First-principles data

RbTmBr$_{4}$ [C2/c], (110) surface by r²SCAN+rVV10 => surface formation energy 0.1 J/m2
ScZr$_{2}$N$_{3}$ [Immm], (010) surface by GGA-PBEsol => surface formation energy 1.6 J/m2
BaAl3Si [I4mm] by GGA-PBEsol => shear modulus of elasticity 36 GPa, E 89 GPa
LaAu2Al2 [P4/nmm] by r²SCAN => density ρ 9.38 g/cm3, energy relative to the most stable decomposition products -43 meV per atom, energy of cohesion 4.41 eV/atom, DOS at the Fermi level 0.54 per eV per atom
CuCrAs$_{2}$S$_{6}$ [P2$_{1}$/c] by HSE => calculated band gap 1.9 eV
ScCoNiSn [F$\bar{4}$3m] by the study of a magnetic slab (r²SCAN) => m$_{surf}$ − m$_{bulk}$ for the most magnetic element -0.01 Bohr magnetons
RuNbO4 [Cmmm] by r²SCAN => density ρ 6.33 g/cm3, energy relative to the most stable decomposition products 97 meV per atom, energy of cohesion 6.05 eV/atom, DOS at the Fermi level 0.34 per eV per atom
La$_{3}$MgAl$_{2}$ [P4/mmm] by r²SCAN => magnetic moment per atom 0.0 μB per atom
Ca$_{2}$YSbO$_{6}$ [P2$_{1}$/c] by DD-r²SCANH with spin-orbit coupling => DD-r²SCANH direct–fundamental gap difference E$_{g}$,dir − E$_{g}$ 0.26 eV
NiIrSi [F$\bar{4}$3m], (111) surface, sites: 1 by RPA, on RPBE's structures => adsorption energy ΔE$_{ads}$ of H at the random-phase approximation (RPA) level -0.45 eV
Fe$_{6}$CoSi [P4/mmm] by r²SCAN => incompressibility 183 GPa
Bi$_{15}$ScZr$_{16}$O$_{56}$ [R$\bar{3}$m] by HSE => calculated energy gap including spin-orbit interaction 3.34 eV
AgMg2GaTe4 [I-42m] by HSE06 with spin-orbit coupling => HSE06 band gap including spin-orbit coupling 1.94 eV, HSE06 valence-band split-off gap Δ$_{so}$ 0.815 eV, spin splitting at the top of the valence band with the HSE06 hybrid functional 6 meV, coefficient of the k-linear term in the valence-band-edge spin splitting calculated with HSE06 0.23 eV Å, Rashba-like share of the spin pattern at the top of the valence band (HSE06 hybrid functional) 0.00 %, uniaxial share of the spin texture around the valence band maximum, calculated with HSE06 50 %
LiMnI$_{3}$ [C2/m] by r²SCAN+U+rVV10 => magnetic moment per atom 0.0 μB per atom
LiNi$_{4}$Cu$_{7}$ [P4mm] by r²SCAN => cell volume per atom 11 A^3/atom
pyrochlore praseodymium zirconate by HSE06 with spin-orbit coupling where it matters, at 300 K (remark: without spin-orbit coupling) => density of states effective mass for electrons m$_{de}$ with the HSE06 hybrid functional 0.74 m0
CaSO4 [P6222] by r²SCAN => ΔE$_{f}$ -2.4 eV/atom; vs experiment: formation enthalpy = -339.21 kcal/mol (soluble, β)
ordered In$_{0.75}$Ga$_{0.25}$Sb [P$\bar{4}$3m], point defect N$_{\mathrm{i}}$ by the study of a defect (r²SCAN+rVV10, against HSE06's band edges) => defect formation energy for a midgap Fermi level, minimized over the allowed atomic chemical potentials 3.64 eV, ΔE$_{f}$ of the interstitial (E$_{F}$ at mid-gap, μ of the pure element) 2.61 eV
Cu$_{2}$HgSnSe$_{3}$S [Cm], (11$\bar{1}$) surface by r²SCAN => surface formation energy 0.4 J/m2
BaTi$_{4}$(PO$_{4}$)$_{6}$ [R$\bar{3}$], point defect Na$_{\mathrm{Ba}}$ by the study of a defect (r²SCAN, against HSE06's band edges, with one trapped carrier's self-interaction removed) => defect formation energy for a midgap Fermi level, minimized over the allowed atomic chemical potentials 0.21 eV
CuGa5Se8 [C2] by r²SCAN => shear modulus of elasticity 27 GPa, E 68 GPa
Rb$_{16}$Hg$_{7}$NiF$_{32}$ [Pmmm] by r²SCAN0 => density ρ 5.16 g/cm3, energy relative to the most stable decomposition products 7 meV per atom
tetragonal barium cyanamide by HSE => calculated minimum vertical gap between the valence and conduction bands 4.02 eV, calculated energy gap including spin-orbit interaction 3.81 eV, density ρ 4.50 g/cm3, energy relative to the most stable decomposition products 31 meV per atom; vs experiment: BaCN2 (orthorhombic, Pn21a or Pnma): density = 3.11 g/cm³ (single crystal, X-ray density, X-ray diffraction)
Sr15BiGe16O48 [I4mm] by r²SCAN => density ρ 6.45 g/cm3, energy relative to the most stable decomposition products 91 meV per atom, energy of cohesion 5.22 eV/atom, DOS at the Fermi level 0.02 per eV per atom